crystal; symmetry; case; theory; result
cubic NaBiF₆; Fm3̄m; (001) slab, 4.3 Å slab; HSE06@PBE; CBM depth below vacuum 6.06 eV
tetragonal YLuB₄C₄; P4/m; -; TPSS; DOS within ~0.4 eV of EF 0.159 states/eV per atom